{"compound": "C₃₂EuN₃₂Ni₈Zn₇", "space_group": "I4̄2m, no. 121", "method": "HSE06 hybrid DFT", "calculated E_g [eV]": 2.1}
{"compound": "BiO₄Re", "space_group": "C2/c, no. 15", "system": "neutral vacancy on the oxygen sublattice, μ_O at the O-rich limit", "method": "r2SCAN meta-GGA", "E_form [eV]": 3.8}
{"compound": "Nb₂S₆Sn", "space_group": "P3̄m1, no. 164", "method": "RPBE", "remark": "on (0001)", "DFT-RPBE potential of zero charge (pzc) [V]": 1.28, "double-layer capacitance (RPBE) [μF/cm²]": 11.6}
{"compound": "Er8AgAl7O24", "space_group": "P-1", "method": "r²SCAN0", "ρ_calc [g/cm3]": 8.27, "decomposition energy (negative if stable) [meV per atom]": 58}